Simulation summary

## bare a-Al₂O₃, surface Al atom (bonded to 4 O, and to Cl of the adsorbate; 1.0 Å below the adsorbate-free surface's top heavy atom) beside intact adsorbed TiCl4, adsorption density 0.90 nm⁻²
PBEsol ΔSCF on r²SCAN+rVV10 geometries results
remark: its lab check passed, but had no case like this; one small patch, and a learned potential made the glass; its calibration, in a metal, may not carry over; at best metastable, as a reacted form is lower
core-level Al 2p3/2 binding energy (from the vacuum level of the adsorbate-free surface, calibrated to one measured line): 80.26 eV

## bare Al(111) surface, surface Al atom (bonded to 9 Al, and to Pt of the adsorbate; level with the adsorbate-free surface's top heavy atom) beside reacted Pt(MeCp)Me3 (split into C3H9Pt (on Al) and C6H7 (on Al)), adsorption density 0.91 nm⁻²
PBEsol ΔSCF on r²SCAN+rVV10 geometries results
remark: its lab check passed, but had no case like this; other products may be lower
core-level Al 2p3/2 binding energy (from the Fermi level, calibrated to one measured line): 72.74 eV
core-level Al 2p3/2 binding-energy shift (relative to the substrate's own line): 0.10 eV